IrPS [Pmn2₁, No. 31] by GGA-PBEsol -> K_0 203 GPa
Mo [Im-3m], +1.6% biaxial strain in the (110) plane by PET-OMAD-S (machine-learned potential) -> strain energy 8.698 meV atom⁻¹, mean in-plane stress σ_∥ (positive = tensile) 5.500 GPa
ordered Al₀.₈Ga₀.₂N [Immm, No. 71] by r²SCAN (remark: without LO-TO splitting) -> highest-frequency Γ mode without LO–TO splitting 801 cm^-1
Sn₂NiAuPd [P3m1, No. 156], +1% (101̄0) biaxial strain by BLYP -> theoretical E_g 0.00 eV
ordered Al₂Hf₀.₅Ti₀.₅O₅ [Amm2, No. 38] by GGA-PBEsol (remark: doubtful) -> electron effective mass 3.94 m_e
perovskite potassium magnesium trifluoride, strained +2.25% in shear between [001] and [110] by r²SCAN -> strain energy 1.042 meV atom⁻¹, stress in shear 1.165 GPa
Hf₃Ca₃Sb₂P₄ [P1̄, No. 2] by PET-MAD-S 1.6 (machine-learned potential) -> atomic volume 23.1 Å^3/atom
CaPb2SnTe4 [P4/mmm], +2.4% biaxial strain in the (001) plane by TPSS -> strain energy 12.19 meV atom⁻¹, mean in-plane stress σ_∥ (positive = tensile) 2.347 GPa